Calculated properties

## clean Co(0001), surface Co atom (bonded to 9 Co, and to Cl and Mo of the adsorbate; 0.3 Å above the adsorbate-free surface's top heavy atom) beside the adsorbed product of the step MoO2Cl* → MoO2* + Cl* (earlier: MoO2Cl2 dissociates at its bond to Cl), surface coverage 1.19 nm⁻²
r²SCAN on r²SCAN+rVV10 geometries results
remark: the product may have lower forms
Co Bader charge (ground state): 0.08 e
Co Bader charge (core-hole state, incl. hole charge): -0.02 e
ground-state local spin moment of Co: 1.83 μ_B
μ_spin(Co) with the core hole: 0.44 μ_B